Simulation summary

HSE06 gives the (100) surface of Nb6VPt (I4/mmm) (9.1 Å film) a calculated energy gap of 0.00 eV. r2SCAN predicts that the (11-20) rhombohedral In5N3P2 surface (R3m) (7.5 Å slab) has a calculated energy gap of 0.76 eV. TPSS predicts that monoclinic Ge2Hf2NiPt (Cm) has a calculated energy gap of 0.69 eV. HISS+SOC gives the (010) surface of Pb5Se3Te2 (Immm) (9.4 Å film) a calculated energy gap of 0.36 eV. LDA predicts that triclinic ordered Mg0.1Zn0.4Cd0.1Hg0.4Se0.4Te0.6 (P1) has a calculated energy gap of 0.40 eV. optB86b-vdW predicts that tetragonal Cu2PSe4 (I-42m) has a calculated energy gap of 0.00 eV. r2SCAN-L predicts that orthorhombic As3CsMgZn3 (Pmm2) has a calculated energy gap of 0.48 eV. HSE06 gives the (10-10) hexagonal Al3Co2Ti3 surface (P-62m) (11.6 Å slab) a calculated energy gap of 0.00 eV. GW (G0W0 from HSE06) gives CuInSiSe4 (C2) a calculated energy gap of 2.36 eV. AM05 predicts that CuAgHgSiSe2Te2 (Aem2) has a calculated energy gap of 0.43 eV. Measurements on CdTe (sphalerite, F-43m) find a band gap of 1.5 eV (at Γ). PBE0 gives tetragonal cadmium telluride (P4_2/mnm) a calculated energy gap of 2.35 eV. HSE06 gives the (110) surface of Sn2SSe2Te (Imm2) (5.4 Å film) (remark: doubtful) a calculated energy gap of 0.35 eV. HSE06 gives monoclinic GeO8Sc4 (C2/m) a calculated energy gap of 5.20 eV. r2SCAN predicts that the (111) cubic caesium hexachloroosmate surface (Fm-3m) (11.7 Å slab) has a calculated energy gap of 0.00 eV. HSE06 predicts that the (110) B19 IrW surface (8.2 Å slab) has a calculated energy gap of 0.00 eV. PBEsol+DMFT gives tetragonal Co5CuTi2 (I4/mmm) a calculated energy gap of 0.00 eV.